Simulation summary

amorphous-phase SnO2, one triplet O2 molecule, at one cell's bottleneck, in a ring of 6 Sn and 6 O atoms, centred 1.28 Å from the nearest atom of the undisturbed glass, closest contact O to O 2.15 Å by r²SCAN+rVV10 (remark: a learned potential made the glass; bonds of the glass change; the search can miss sites where the gas takes an electron or reacts; a lower path may be missing; the top is approximate, as no saddle converged) -> length of the hop over the barrier 2.0 Å, largest net move of an atom of the glass in the hop over the barrier 2.0 Å, barrier of that single hop from its shallower side (at coarser settings) 0.21 eV, barrier of that single hop from its deeper side (at coarser settings) 0.94 eV